Simulation summary

AgPSe [Pnma] by PET-OMAD-S (machine-learned potential) -> mean atomic volume 22.0 Å3/atom